Calculated properties

Calculations on gaseous SnMe3(vinyl) (name: trimethyl(vinyl)tin) with ωB97X-D3(BJ) yield a net Hirshfeld charge on the Sn atom of 0.52 e, a q_Hirshfeld per Me ligand of -0.12 e and a Hirshfeld charge on the vinyl group of -0.15 e.
Calculations on gaseous CHF=CH (name: 2-fluorovinyl radical) with CCSD(T)//ωB97X-D3(BJ) (remark: not checked against measurements) yield a vertical ionization potential of 10.81 eV, an AIE (cation rearranges) of 8.70 eV, a VEA of 0.94 eV and a vertical detachment energy of the anion of 2.15 eV.
With r2SCAN, we obtain for substitutional Be on the Au site at the maximum of the generalized stacking fault energy (GSFE) curve for 1/6[112̄] slip on the (111) plane in Au (No. 225) (remark: not checked against measurements; a lower structure may be missing) a segregation energy at the site closest to the fault plane (negative = bound) of -0.037 eV and a change in fault energy per 1% of sites, estimated for a dilute random solid solution of -4.2 mJ/m².
Calculations on a suspended (100)-oriented film, 0.76 nm in thickness, of Rh (No. 225) (slab of 4 atomic layers, ordered F adlayer (6.9 atoms/nm²) on the top surface, 300 K, transport along [011]) with r2SCAN (remark: not checked against measurements; magnetic here, unlike the bulk, perhaps spuriously; functionals differ widely on its moments) yield a ballistic-limit G/W of 12.8 G₀/nm, a ballistic conductance per unit cross-sectional area of 1.31 ×10¹⁵ S/m², a specific ballistic conductance (G/A) divided by its bulk value of 0.565, a CRTA conductivity divided by the bulk value at identical τ of 0.361, a relative contribution of the majority spin channel to the total ballistic conductance of 44 % and a ballistic conductance relative to the clean film along the same crystal direction of 0.754.
With r2SCAN, we obtain for La-substituted polar orthorhombic Hf₀.₅Zr₀.₅O₂ with La on 6.25% of cation sites and 1.56% of the O sites vacant to compensate it (+2% biaxial strain relative to the polar phase's (111) plane, lowest-energy orientation for this phase, one Hf₁₅Zr₁₅La₂O₆₃ SQS cell) (remark: not checked against measurements) a relative energy with respect to the ferroelectric Pca2_1 film of 0.0 meV per formula unit.
With LDA, we obtain for polar orthorhombic (Pca21) Hf0.5Zr0.5O2 with Mo on 12.5% of the cation sites and compensating vacancies on 6.25% of the cation sites (stress-free, one quasi-random Zr14Hf12Mo4O64 cell, uniform polarization reversal through the tetragonal structure) (remark: not checked against measurements; the tetragonal structure is distorted) a polarization switching barrier of 51.2 meV per formula unit, a reaction energy of polarization switching, E_final − E_initial, without dopant rearrangement of 16.5 meV per formula unit and a spontaneous polarization Ps (half the switched charge along c) of 51.5 μC cm⁻².
With r2SCAN+rVV10, we obtain for the reaction Si-Si + HF → Si-F + H-Si of one molecule with one Si-Si bond in a-SiOₓ (x = 1.75, Si₄₀O₇₀ model) (reaction at one typical bond 2.32 Å long, with 3 O and 1 Si around the attacked silicon and 2 O and 2 Si around the outgoing one, whose remaining bonds lie 106°, 106° and 117° from the reacting bond) (remark: not checked against measurements; the glass is a bond-switching model) an E(pre-reaction complex) − E(empty glass) − E(free molecule) of -0.09 eV.
With r2SCAN on r2SCAN+rVV10 geometries, we obtain for a C atom (bonded to H, 2 C and Co, and to Mo of the surface) of intact adsorbed CoCp2 on adsorbate-free Mo (110) facet (surface coverage 0.89 nm⁻²) (remark: partly dissociated, with a bond stretched by over 18%) a Bader atomic charge q(C) in the electronic ground state of -0.33 e, a final-state Bader charge of C, including the core-hole charge of -1.25 e and a Bader electrons gained by the adsorbate upon core-hole creation (overestimates the charge transfer) of 0.83.
Calculations on an interstitial O2 molecule in amorphous In-Ga-Zn oxide (In:Ga:Zn = 1:1:4) (Fermi level at the conduction band minimum, against O2 gas) with HSE06 (remark: a learned potential made the glass; not checked against measurements, and a related check on crystals missed; without dispersion) yield a formation energy SD over void-adjacent sites (net charge 0) of 0.32 eV, a formation energy SD over void-adjacent sites (net charge -1) of 0.34 eV and a formation energy SD over void-adjacent sites (net charge -2) of 0.22 eV.
Calculations on diffusion of the Se_{Ge}-V_{Ge} complex in Ge (path: the lowest for long-range travel, charge -2) with PBEsol yield an activation barrier for hopping of 0.95 eV.
With TASK on r2SCAN geometries, we obtain for 4H-SiC (P63mc) with B on 2.08% of the C sites (1.0×10²¹ cm⁻³) (periodic array of neutral dopants, site beside 4 Si (quasi-cubic), at the undoped r2SCAN lattice, site symmetry 3m, no spin-orbit coupling) (remark: not checked against measurements; another form is close in energy, and other methods may prefer it) a shift of the lowest minority-spin VBM-derived level upon doping of -0.355 eV, a spectral weight of the lowest sublevel of the split VB edge for minority spin of 23 %, an energy shift on doping of the second-lowest component of the split valence band maximum in the minority-spin channel of 0.249 eV and a minority-spin spectral weight of the second-lowest level of the split valence band edge of 74 %.
With r2SCAN, we obtain for a complex of a substitutional Al atom and a substitutional Ga atom in Si (most stable geometry for each charge state) a ΔV_rel (q = -1, EF = EV) of 8.4 Å³, a relaxation volume in charge state -1 with the Fermi level at the conduction band minimum of 11.2 Å³, a dE_f/dε_∥ ((001) biaxial strain, tension positive, charge state -1, EF = E_VBM) of -64 meV/%, a strain derivative of the defect formation energy for uniaxial stress along [110] (tensile strain positive), charge state -1, EF at the VBM, minimum over defect orientations of -55 meV/% and a max ∂E_form/∂ε for [110] uniaxial stress, tension positive, maximum taken over orientations, charge state q = -1, εF = VBM of -5 meV/%.
Calculations on (Ca, Ti)-codoped w-AlN with Ca on 8.33% and Ti on 8.33% of cation sites ((0001) film, εxx = εyy = -2%, single SQS cell (Al₄₀Ca₄Ti₄N₄₈)) with r2SCAN (remark: not checked against measurements) yield a √(C33^D/ρ) of 10.32 km s⁻¹.
With r2SCAN+rVV10, we obtain for atomic H adsorbed on bare α-quartz SiO2(0001), closed by siloxane bridges (coverage of 0.70 nm⁻²) a total Bader charge summed over the adsorbate atoms, net of nuclear charge of 0.01 e, a change in vacuum level on adsorption of 0.03 eV and an adsorbate spin magnetic moment from Hirshfeld partitioning (absolute value) of 0.93 μ_B.
With r2SCAN, we obtain for tetragonal (P42/nmc) Hf0.5Zr0.5O2 with Gd on 6.25% of the cation sites and compensating vacancies on 1.56% of the O sites (clamped to the polar phase's (111) plane at +1% biaxial strain, in its own lowest orientation, one quasi-random Hf15Zr15Gd2O63 cell) (remark: the same calculation in r2SCAN+rVV10 missed its lab check; the tetragonal cell is distorted, and is tetragonal only on average) a mean static relative permittivity at constant strain of 39.6, a static κ normal to the film at fixed strain, fourfold axis about 55° off the film normal of 37.2, a lowest principal clamped static permittivity ε^S of 20.0, an ε2^S (static, ε1^S ≤ ε2^S ≤ ε3^S, principal values) of 48.8 and a largest principal static dielectric constant at fixed strain of 50.1.
With r2SCAN, we obtain for P on Pt's site at the intrinsic stacking fault on (111) in Pt (Fm-3m) (remark: not checked against measurements; a lower structure may be missing; may be too low, as whole planes slid) a segregation energy at the site closest to the fault plane (negative = bound) of -1.045 eV.
With B2GP-PLYP-D3(BJ)//ωB97X-D3(BJ), we obtain for e + Ru(OH)₄ → OH + Ru(OH)₃+ + 2e (dissociative ionization, gas phase) (remark: not checked against measurements) a thermodynamic threshold (T = 0 K) of 11.31 eV.
With r2SCAN, we obtain for InAs (indium arsenide) (No. 216) ([111] tensile deformation with full transverse and shear relaxation) a transverse strain ε⊥ orthogonal to [11̄0] and the load under an applied tensile strain of 15% of -2.0 %, a transverse strain ε⊥ orthogonal to [11̄0] and the load under an applied tensile strain of 16.4% of -2.0 %, a transverse strain ε⊥ orthogonal to [11̄0] and the load under an applied tensile strain of 17.5% of -2.0 %, a transverse strain ε⊥ orthogonal to [11̄0] and the load under an applied tensile strain of 18.8% of -1.9 % and a transverse strain ε⊥ orthogonal to [11̄0] and the load under an applied tensile strain of 20% of -1.8 %.
Calculations on a C atom (bonded to 2 C, and to 3 Ru of the surface; one of 2 alike) of intact adsorbed 3-hexyne on adsorbate-free Ru (0001) facet (surface coverage 0.99 nm⁻²) with RPBE ΔSCF on r2SCAN+rVV10 geometries (remark: not checked against measurements) yield a core-level C 1s binding-energy shift (relative to C bonded to 2 C in gaseous hexyne, after adding the adsorbate-free surface's work function) of -0.77 eV.
With HSE06, we obtain for Mn replacing Ga in GaN (gallium nitride) (overall spin moment 3 μB when the defect charge is +1, 4 μB when it is 0) (remark: such values missed their lab check) a reorganisation energy λ for q = +1, starting at the q = 0 equilibrium geometry of 0.59 eV, a Huang-Rhys parameter for charge state +1, from the relaxed geometry of charge state 0 of 11, an effective phonon energy ħΩ in charge state +1, along the +1/0 configuration coordinate of 49 meV, a reorganisation energy λ for q = 0, starting at the q = +1 equilibrium geometry of 0.71 eV, a Huang-Rhys parameter for charge state 0, from the relaxed geometry of charge state +1 of 13 and an effective phonon energy ħΩ in charge state 0, along the +1/0 configuration coordinate of 51 meV.
With r2SCAN with semicore states, we obtain for an O atom (bonded to 1 In, 1 Ga and 1 Zn at 1.79 to 2.15 Å) in melt-quenched amorphous InGaZnO₄ (quench rate 3 K/ps) (pristine, quenched model 5) (remark: such values missed their lab check; a learned potential made the glass) an electric quadrupole coupling constant C_Q of the O-17 nucleus of 5.48 MHz.
Calculations on the gas-phase dissociation GeOCl2 → GeOCl + Cl with CCSD(T)//ωB97X-D3(BJ) (remark: not checked against measurements) yield a ΔE_diss(0 K) of 3.38 eV.
With ωB97M-V//ωB97X-D3(BJ), we obtain for gaseous Ir(SMe2) (name: (dimethyl sulfide)iridium) (remark: not checked against measurements; a ground state's spin is unsure) an adiabatic EA of 0.29 eV.
Calculations on a complex of C replacing Si and C replacing Si in β-Si₃N₄ (charge +1, Cs symmetry, local vibrational mode: the 3rd highest of 5, in a phonon gap) with r2SCAN (remark: its lab check passed, but had no case like this) yield a harmonic vibrational wavenumber of 804 cm-1 and a harmonic frequency with both ¹²C atoms of the defect replaced by ¹³C of 799 cm-1.
Calculations on an O interstitial in Ni₂Si (nickel silicide) (No. 62) (P_O₂ = 1 bar, solid solution only, compounds not considered) with RPBE on rescaled r2SCAN geometries (remark: not checked against measurements) yield a log₁₀ solubility of O (O/host atomic ratio) at 100 °C of -11.1, a log₁₀ solubility of O (O/host atomic ratio) at 400 °C of -8.3 and a log₁₀ solubility of O (O/host atomic ratio) at 800 °C of -6.9.
With ωB97M-V/C-PCM//B3LYP-D4, we obtain for the aqueous oxidation of the Si-Si bond of Si(OH)-Si under the dimer of a nine-atom cage cut from Si(100) and capped with H (a cluster model of silicon) by HO2⁻ (multistep oxidation in 1 M etchant with 3 extra explicit solvent waters) (remark: this method missed its lab check) a complexation free energy at 25 °C (reactant complex minus separated reactants) of -23.2 kJ mol⁻¹, an activation free energy from the separated reactants to the first transition state (Si–O bond formation) at 25 °C of 6.8 kJ mol⁻¹, a free energy of the adduct intermediate relative to the isolated reactants at 25 °C of -12.9 kJ mol⁻¹, a Gibbs energy at 25 °C of the second activated complex (formation of Si–O, scission of Si–Si and O–O, transfer of hydrogen) taking the separated reactants as zero of 4.1 kJ mol⁻¹ and a relative Gibbs energy of the post-reaction complex (25 °C, separated reactants as zero) of -525.1 kJ mol⁻¹.
Calculations on the reaction C2H2(g) → C2H2* (addition to dangling bonds; one C atom bonds to the bare site) at a bare Si atom on otherwise H-covered 4H-SiC(0001) (a neighbouring Si bears H, 0.98 nm² cell) with ωB97M-V//r2SCAN+rVV10 (remark: not checked against measurements) yield an adsorption energy before reaction (negative if bound) of -0.19 eV and an energy change on going from the separated reactants to the product of -1.30 eV.
With B3LYP-D4/C-PCM, we obtain for the second intermediate in the aqueous cleavage of the Si-Si bond of SiHF-Si on an edge of a ten-atom cage cut from silicon and capped with H, as on a (100) face (a cluster model of silicon) by HF (3 further explicit waters, etchant at 1 mol/L, associative path; at this point: with the bond broken and a new group on the center) a distance between the central Si and the leaving Si of 3.648 Å.
Calculations on a C atom (bonded to H, C and S; one of 2 alike) of intact adsorbed thiophene on hydroxylated (1̄11) face of monoclinic-phase HfO₂ bearing 2.3 terminal and 2.3 bridging OH groups per square nanometer (surface coverage 0.76 nm⁻²) with PBEsol ΔSCF on r2SCAN+rVV10 geometries (remark: its lab check passed, but had no case like this) yield a C 1s binding energy (referenced to the vacuum level of the adsorbate-free surface, calibrated to one measured line) of 290.09 eV.
With PBE0-D3(BJ)//ωB97X-D3(BJ), we obtain for dissociative electron attachment to gas-phase CuCl(OH) yielding Cu(OH)⁻ + Cl (remark: not checked against measurements; the double hybrid and the other functionals disagree) a thermodynamic threshold (T = 0 K) of 2.27 eV.
Calculations on the reaction TiI4(g) + 2 SiH4(g) → TiSi2(s) + 2 H2(g) + 4 HI(g) with ωB97M(2) with measured sublimation enthalpies and rev-vdW-DF2's formation energy of the solid (remark: the same calculation in ωB97M-V missed its lab check) yield a 298 K reaction enthalpy of 2.10 eV.
Calculations on the Ca-Rh-In compound CaRhIn (No. 62) (crystal structure from r2SCAN, cell edges b, a, c in order of increasing length) with LAK + Boltzmann transport with a constant relaxation time (remark: the same calculation in r2SCAN missed its lab check on Hall coefficients for a constant mean free path; a component's sign depends on the scattering that is assumed) yield a weak-field ordinary Hall coefficient at 295 K with the magnetic field along the a axis of -0.145 ×10⁻¹⁰ m³/C, an ordinary low-field Hall coefficient RH for B ∥ b at 295 K (negative for electrons) of -4.02 ×10⁻¹⁰ m³/C, a low-field ordinary Hall coeff. (295 K, B ∥ c, n-type negative) of 0.248 ×10⁻¹⁰ m³/C and an ordinary Hall coefficient R0 in the weak-field limit at 295 K, averaged over directions (negative for electron-like carriers) of -1.31 ×10⁻¹⁰ m³/C.